orthorhombic Al$_{4}$Ru$_{6}$TiW (space group Pmmm, No. 47) by PBEsol+DMFT → max. long-lived d moment (PM state) 0.071 Bohr magnetons, largest instantaneous d-electron local moment 1.523 Bohr magnetons, quasiparticle mass renormalization 1.117